First-principles data

formula & space group & case & method & remark & density of states within about 0.4 eV of the Fermi level [states/eV per atom] \\
\hline
Nb₃WC₄ & R3̄m & Mo_W, on 1 of 4 sublattice sites & r²SCAN+SOC & - & 0.372 \\
RuRh₇ & Fm3̄m & Va_Ru (q = 0), 32 atoms per supercell & TASK & - & 1.181 \\
NbMo₃C₂N₂ & P6̄m2 & C_N (q = 0), 32 atoms per supercell & DFT (r2SCAN) & - & 0.264 \\
CaYAuSn & F4̄3m & Zr_Ca, 25% Zr substitution & WC & - & 0.610 \\
TiMo₂Se₆ & P3m1 & As_Se (site 6 of 6), on 1 of 24 sublattice sites & GFN1-xTB (tight binding) & doubtful: it relaxed to a cell whose proportions differ from the given one's by over 8% & 0.597 \\
PdPtNi₂Ge₂ & P4mm & Au_Pd, on 1 of 4 sublattice sites & hybrid DFT (HSE06) & - & 0.223 \\
Ta₇WC₄ & Pm & substitutional vanadium on the Ta site (site 5 of 7), on 1 of 14 sublattice sites & HSE12s & - & 0.280 \\
NbPtS4 & P-3m1 & Cl substituting for S (next to 3 Nb), 1 in 16 & DFT (LDA) & - & 0.345 \\